Computed values

Formula & Symmetry & System & Functional & Remark & Result \\
\hline
shorted capacitor of wurtzite Al0.67Sc0.33N (0001) on Mo(110) and under Ru(0001) & - & 8 cation planes thick, ordered alloy with zigzag chains of the rarer cation, bcc Mo and hcp Ru strained to fit the film, abrupt single-domain model & r²SCAN+rVV10 & not checked against measurements & interface-averaged electron Schottky barrier in the up-polarized state minus that in the down-polarized state -0.13 eV; voltage on the top electrode that equalizes the depths of the two ferroelectric wells, to first order 0.27 V \\
lithium and gallium co-doped zinc blende ZnO, 16.7 at.% Li and 16.7 at.% Ga on the cation sublattice & - & relaxed lattice parameters and positions (zero stress), one Zn$_{32}$Li$_8$Ga$_8$O$_{48}$ SQS, no configurational averaging & HSE06 on r²SCAN+rVV10 geometries & this method missed its lab check & calculated band gap E$_g$ (counting any defect levels) 2.67 eV \\
clean W-terminated WC(0001) surface with an adsorbed Sn_4 cluster & - & most stable horizontal arrangement & r²SCAN+rVV10 & - & minimum Sn–Sn distance within the cluster 3.08 angstrom; nearest-neighbour distance to surface W 2.77 angstrom; q$_B$(cluster) -0.23 e; Σm_Hirshfeld over the cluster atoms (spin only) 0.0 μB; binding energy of the cluster to the surface, relative to the free cluster in the same frozen geometry (positive if bound) 11.89 eV \\
zinc-blende gallium(III) arsenide & - & Ir$_\text{Ga}$ defect, uncharged defects, concentration 1×10^20 cm^-3 & r²SCAN + T-matrix and Boltzmann transport & this method missed its lab check; rough, as its electronic state depends on the k-points; rough, as its distortion may be an artifact of one k-point & average phonon-defect scattering rate at 0.5 THz 1.6 ns⁻¹; average phonon-defect scattering rate at 1 THz 190 ns⁻¹; average phonon-defect scattering rate at 1.5 THz 95 ns⁻¹; average phonon-defect scattering rate at 2 THz 68 ns⁻¹; average phonon-defect scattering rate at 3 THz 51 ns⁻¹; average phonon-defect scattering rate at 4 THz 35 ns⁻¹ \\
amorphous Ga-Zn oxide (Ga:Zn = 1:5) & - & Zn atom (bonded to 3 O at 1.87 to 1.89 Å), defect-free, quenched sample 4 & LAK on r²SCAN geometries & such values missed their lab check; a learned potential made the glass & C_Q (e²qQ/h) of ⁶⁷Zn 59.5 MHz \\
gaseous IrI & - & name: iridium monoiodide & binary-encounter-Bethe (BEB) theory on G0W0 levels//ωB97X-D3(BJ) & not checked against measurements & k$_{ion}$ (Maxwellian electrons, k$_{BT}$ = 2 eV) 1e-15 m³/s; k$_{ion}$ (Maxwellian electrons, k$_{BT}$ = 3 eV) 6.3e-15 m³/s; k$_{ion}$ (Maxwellian electrons, k$_{BT}$ = 5 eV) 3.1e-14 m³/s; k$_{ion}$ (Maxwellian electrons, k$_{BT}$ = 10 eV) 1.2e-13 m³/s \\
H interstitial near the amorphous La$_2$O$_3$/amorphous SiO$_2$ interface & - & 1.6 Å from interface 1 in a-La$_2$O$_3$, coordinated by 1 La and 1 O in the +1 charge state and by 3 La in the -1 charge state & DFT (r2SCAN) & one site in one model; a metastable level in HSE06; the H stays a proton, with its electrons on the stack's own atoms; not converged with the cell's size; its depth differs with its charge; the same calculation in HSE06 missed its lab check & defect level (0/-1) above E$_V$ of a-La$_2$O$_3$ 1.10 eV \\
SiH3OC(CH3)(CHC(CH3)(O)) adsorbed on Ir(100) & - & - & rev-vdW-DF2 & a lower, chelated state may have been missed & ZPE change on adsorption -0.03 eV; net QTAIM charge on the adsorbate -0.43 e; ΔΦ upon adsorption (1 adsorbate per 1.19 nm²) -1.12 eV; maximum harmonic vibrational wavenumber of the adsorbate 3031 1/cm \\
rearranged form of bare β-Si3N4(0001) & - & one impact of a neutral 25 eV Cl atom, incident along the normal, on a line that passes 1.78 Å from N 0.8 Å below the top and 0.46 Å from Si 1.9 Å below the top, slab at 0 K, at the moment of the greatest force on the projectile & r²SCAN+rVV10 on r²SCAN geometries & not checked against measurements; one trajectory, not a mean & potential energy relative to the slab at rest and the projectile at infinity 13.53 eV \\
bare Pd(111) & - & O atom (bonded to Mo) of intact adsorbed MoO2Cl2, coverage 0.95 per nm² & RPBE ΔSCF on r²SCAN+rVV10 geometries & not checked against measurements; at best metastable, as a reacted form is lower & BE(O 1s) + Φ(adsorbate-free surface) − BE(O 1s, O bonded to Mo in MoO$_2$Cl$_2$ gas) -3.81 eV \\
Ta$_4$N$_5$ (tantalum nitride) & I4/m & Re$_\text{Ta}$ defect, element-rich limits at μ$_i$ = μ$_i$(pure element) or where a vacancy formation energy reaches zero, other compounds neglected & RPBE on r²SCAN geometries & not checked against measurements & solution energy of Re under Ta-rich conditions, relative to bulk Re 3.29 eV; solution energy of Re under N-rich conditions, relative to bulk Re 1.52 eV \\
NiAl (nickel monoaluminide) & Pm-3m & step kink (step edge ∥ [1-11]) on the (110) surface, ideal (1×1) termination, via the high-index (10 7 -2) face with a kink every 11.6 Å and 8.5-Å-wide terraces, the kink whose Al count falls 0.5 below that of the crystal and its terraces & DFT (PBEsol) & not checked against measurements; not converged with the slab's thickness or the k-mesh; negative in at least one functional, perhaps from numerical error or the kinks' interaction; depends on the convention for the step's length, here its perpendicular projection & formation energy of a kink at the midpoint of the elemental chemical-potential limits 712 meV \\
amorphous InGaO_x (In/Ga = 2/1) & - & O atom (bonded to 1 In and 2 Ga; to 2 In and 2 Ga without the defect; 3.88 Å from the defect) at an O vacancy (charge 0; the missing O was bonded to 1 In and 2 Ga; nearest metals In at 1.5 Å, Ga at 1.9 Å, In at 3.2 Å, Ga at 3.2 Å and Ga at 3.4 Å) & DFT (r2SCAN) & not checked against measurements; a learned potential made the glass; includes a lasting rearrangement of the glass; with the core hole its sign may differ & O 1s binding energy shift in the initial-state approximation, relative to the O mean in the pristine film 0.43 eV; initial-state ΔBE(O 1s) vs. the same atom without the defect -0.44 eV \\
low-cristobalite SiO$_2$(101) carrying 4.9 single (Q³) SiOH groups per 100 Å² & - & reaction O-SiI3* + NH3 → O-SiI2(NH2)* + HI (co-reactant's ligand exchange; following O-H* + SiI4 → O-SiI3* + HI; the grafted Si is bonded to one O of the surface), simulation cell of area 1.63 nm² & transition-state theory on rev-vdW-DF2//r²SCAN+rVV10 & r2SCAN+rVV10 missed its lab check on barriers & log10(k/s⁻¹) from the adsorbed state at 300 °C 8.7; log10(k/s⁻¹) from the adsorbed state at 400 °C 9.6 \\
(2×1)-reconstructed Si(100) carrying one F on every dimer atom & - & etch step F(g) → F (on its neighbour Si), with the surface's Si-Si parted (the first reaction of F• near the C-Si back bond of (*Si)2CF2; once the site has reacted with 1 F2; C in place of the reacting Si atom), cell area 1.18 nm² & r²SCAN+rVV10 & not checked against measurements; the path was followed in a higher electronic state & ΔE from the separated reactants to the product -3.35 eV \\
stibnite antimony sulfide & - & Ge$_\text{Sb}$ defect, 4c site, 5-fold coordinated by sulfur, average site–S distance 2.70 Å & r²SCAN+rVV10 with HSE06 band edges & this method missed its lab check & (+/-) thermodynamic transition level above the valence band edge 0.68 eV; (+/-) thermodynamic transition level below the conduction band edge 1.15 eV \\
amorphous In-Ga-Zn oxide (In:Ga:Zn = 3:2:1) & - & O atom (bonded to 3 In; 3.79 Å from the defect) at an O vacancy (charge 0; the missing O was bonded to 3 In and 1 Ga; nearest metals Ga at 1.6 Å, In at 2.0 Å, In at 2.6 Å, In at 2.6 Å and In at 3.6 Å) & DFT (r2SCAN) & not checked against measurements; a learned potential made the glass; with the core hole its sign may differ & O 1s binding energy shift in the initial-state approximation, relative to the O mean in the pristine film -0.10 eV; initial-state ΔBE(O 1s) vs. the same atom without the defect -0.02 eV \\
amorphous Al3O3N & - & reaction Al-O + HBr → Al-Br + H-O of one molecule with one Al-O bond, at one 1.76 Å bond picked as typical, with the attacked Al bonded to 2 O and 2 N, and the leaving O to 3 Al at angles of 93° and 137° to the bond, with the molecule beside it, before it reacts & r²SCAN+rVV10 & a learned potential made the glass; other bonds change too & interatomic distance from the attacked Al center to the leaving-group O 1.78 angstrom; separation between the Al under attack and the incoming molecule's Br 2.77 angstrom; separation of the migrating hydrogen from the molecule-derived bromine 1.45 angstrom; O(leaving)–H(transferred) distance 2.24 angstrom \\
an extra Ir atom in amorphous Sc2O3 & - & mean over cells' lowest sites & HSE06 on r²SCAN geometries & not checked against measurements; a learned potential made the glass & (3+/2+) thermodynamic transition level above the valence band edge 2.44 eV; (2+/+) thermodynamic transition level above the valence band edge 2.57 eV; (+/-) thermodynamic transition level above the valence band edge 3.60 eV \\
rutile titania & - & Ir$_\text{Ti}$ defect, charge +3, spin 1, about D2h symmetry, nucleus: O with 3 Ti at 1.93 to 2.01 Å, 3.5 Å from the atom with the most spin, mean of 4 alike & r²SCAN on HSE06 geometries & the ground state is unsure; the sign means little, as η is near 1 & e²qQ/h for ¹⁷O -1.17 MHz \\
cubic STO & - & Sc$_\text{Sr}$ defect, growth conditions chosen to minimise the dopant's formation energy, chemical potentials of -3.19 eV (Sc) and -2.83 eV (Sr) referenced to the elements & r²SCAN with HSE06 band edges & not checked against measurements & formation energy at the VBM for charge state +1 -2.16 eV; formation energy (E$_F$ = E$_g$/2) -0.49 eV \\
a-SnO$_2$:H_i & - & sample #6, 156 atoms & HSE06 (relaxed in HSE06) & a learned potential made the glass; not checked against measurements; the RPA puts such levels lower in energy & charge transition level ε(+1/-1) below the CBM using the lowest-energy site of each charge state (-1 state restricted to the hydride) -1.14 eV; CTL (+1/-1) depth from the CBM, most stable site at each charge -0.50 eV \\
Pca2_1 Hf$_{0.5}$Zr$_{0.5}$O$_2$(001) ferroelectric capacitor with RuAl(110) top and bottom electrodes in short circuit & - & 8 cation planes thick, ordered alloy, CsCl-type RuAl strained to fit the film, abrupt single-domain model, polarization counted from cubic fluorite, with 1/2 O removed for each outermost cation at its top interface, polarized toward the top interface & LDA on r²SCAN+rVV10 geometries & not checked against measurements & top-interface CBO shift from the stoichiometric-interface value -0.05 eV \\
the sublimation 1/2 Hg2(S2CNEt2)4(s) → HgC10H20N2S4(g) & - & molecular crystal, space group P21/c, 2 formula units per primitive cell & rev-vdW-DF2 & this method missed its lab check on differences between like compounds; this functional's sublimation energies depend on the pseudopotentials & static energy of sublimation ΔE$_{sub}$, phonons and molecular vibrations excluded 165.6 kJ/mol; molar enthalpy of sublimation at T = 298 K, taken as the electronic sublimation energy minus 2RT 160.7 kJ/mol \\
amorphous InGaZnO$_4$ & - & O atom (neighbours Ga at 1.84 Å (which has 4 O), Zn at 1.93 Å (4 O), Zn at 2.04 Å (4 O); 2.97 Å from the defect) at an O vacancy holding one H (charge -1; as H on metal; the missing O was bonded to 1 Ga and 3 Zn; nearest metals Zn at 1.6 Å, Zn at 1.8 Å, Ga at 1.9 Å, Zn at 2.0 Å and In at 3.4 Å) & HSE06 ΔSCF on r²SCAN geometries & not checked against measurements; a learned potential made the glass; metals trap two of the electrons, and in HSE06 such forms are almost never as stable as charge +1; without the cell's charged background, about 0.2 eV higher per unit of positive charge & O 1s chemical shift in binding energy, referenced to the average of all O sites in the defect-free film -0.34 eV \\
Y at the Σ13 (320)[001] symmetric tilt grain boundary in fcc Cu & - & area per solute atom of 0.69 nm² & DFT (PBEsol) & only its sign in r2SCAN was checked against measurements & solute-induced change in the work of separation per solute atom in the Rice-Wang model, lowest-energy site on either fracture surface (negative = embrittling) -0.37 eV \\
adsorbate-free Al (111) facet & - & Cl atom (in Cl3Ti; bonded to Ti, and to Al of the surface; one of 2 alike) of the adsorbed product of the step TiCl4 → TiCl3* + Cl*, areal coverage of 0.91 per square nanometer & RPBE ΔSCF on r²SCAN+rVV10 geometries & not checked against measurements; the product may have lower forms & BE(Cl 2p3/2) + Φ(adsorbate-free surface) − BE(Cl 2p3/2, Cl bonded to Ti in TiCl$_4$ gas) -2.99 eV \\
a-Y$_2$O$_3$ & - & one Ar atom, at one cell's bottleneck, in a ring of 5 Y and 5 O atoms, centred 1.61 Å from the nearest atom of the undisturbed glass, closest contact Ar to O 2.66 Å & rev-vdW-DF2 on r²SCAN+rVV10 geometries & not checked against measurements; a learned potential made the glass; bonds of the glass change; one of the path's saddles is unconfirmed, so the barrier may be too low; a lower path may be missing & permeation barrier (highest point on the lowest-barrier path through the glass, relative to the free gas) 3.69 eV; overall diffusion barrier along the optimal minimum-energy path (MEP) through the glass, referenced to the lowest-energy site 2.35 eV \\
the reaction N2O* → NO* + N* on Rh(111) precovered with 2.5 Me-amd per nm² & - & 1.57 nm² cell, Me-amd: N,N'-dimethylacetamidinate & rev-vdW-DF2 & this method missed its lab check on clean surfaces' barriers; the clean surface's cell may differ in width & transition-state energy relative to that on the clean surface, both referenced to the gas phase -0.27 eV \\
N_3≡P configuration, P substituting for the dangling-bond Si, near the interface of Si$_3$N$_4$ on the polar Al$_{0.25}$Ga$_{0.75}$N faces & - & interface 2, Al$_{0.25}$Ga$_{0.75}$N (000-1) (N face)/amorphous Si$_3$N$_4$, d = 1.0 Å into the Si$_3$N$_4$ & hybrid DFT (HSE06) & one site in one model & M$_{tot}$ (spin) for charge state +1 1 μB; d(P–N), shortest bond of the P atom, q = +1 1.654 angstrom; Q(P) from IAO analysis, charge state +1 1.39 e; maximum Hirshfeld spin moment on a single atom (P), charge state +1 0.50 μB \\
cubic indium(III) oxide & - & (Al$_\text{In}$ + Hf$_\text{In}$) complex, charge +1, on the In site with 6 O at 2.18 Å and the In site with 6 O at 2.13 to 2.23 Å, atom: O with 1 Al at 2.05 Å, 1 Hf at 2.07 Å and 2 In at 2.30 to 2.32 Å, 2.0 Å from the defect & PBEsol ΔSCF on r²SCAN geometries & such values missed their lab check & ΔE$_B$(O 1s) relative to the perfect crystal 0.39 eV \\
Mn-for-Al substitution at the Σ11 (113)[1-10] STGB of L1₂-ordered Al$_3$Sc & - & 0.9 solutes per nm² of boundary & r²SCAN + Landauer transport & this method missed its lab check on pure metals' clean boundaries; what a magnetic solute adds depends strongly on the functional; may not be converged & solute-induced increase in specific grain boundary resistance -0.12 fΩ m²; specific resistance (resistance × area) 1.61 fΩ m²; mean electron reflectance 48.0 %; G/A (Landauer) 0.2974 ×10¹⁵ S/m² \\